Calculations on a (110)-oriented stannite copper zinc tin sulfide surface (top layer Cu2S2, then ZnSnS2, from the bulk band edges) with hybrid DFT (HSE06) yield an IP of 6.31 eV. When Cu2ZnSnS4 (I-4) is measured, the ionisation energy is 5.28 eV (single crystal, XPS).
Calculations on a (10-11)-oriented CsGdS2 surface (space group R-3m) (top layer half a layer of Cs, then S, from the bulk band edges) with hybrid DFT (HSE06) yield an IP of 4.61 eV.